Calculations on a surface Hf atom (bonded to 7 O; 1.2 Å below the adsorbate-free surface's top heavy atom) beside reacted F2 (split into 2 × F (on Hf)) on pristine (001) facet of m-HfO$_2$ (surface coverage 0.95 nm⁻²) with r2SCAN+rVV10 (remark: the surface is metastable, as it has a lower form; other products may be lower) yield a smallest bonded Hf–O distance of 2.01 Å and a longest Hf–O bond length of 2.27 Å.